DFT results

Calculations on orthorhombic Pt2Ni3Ru in Amm2 with r²SCAN (remark: doubtful: a missing or small moment may come from starting with too little spin, or none) yield a RuNi5–RuPt5 mixing energy (Amm2 endmembers as reference) of -74.90 meV/atom.